1. Mo₂W₃Nb (101) surface in P4/mmm, slab thickness = 12.0 Å: r²SCAN+SOC (remark: doubtful: it includes the strain energy of another functional's geometry) specific surface energy 3.62 J/m²
2. Mg₅Ga₂ (pentamagnesium digallide) in C2/c, (001) face, slab thickness = 9.1 Å: GGA-PBEsol specific surface energy 0.79 J/m²
3. double perovskite NiMnSc₂O₆ (010) surface, slab thickness = 5.3 Å: r²SCAN+rVV10 (remark: not the ground state; doubtful: it includes the strain energy of another functional's geometry) specific surface energy 1.92 J/m²
4. LiRb₂As (010) surface in Cmcm, slab thickness = 12.3 Å: r²SCAN (remark: doubtful: it includes the strain energy of another functional's geometry) specific surface energy 0.61 J/m²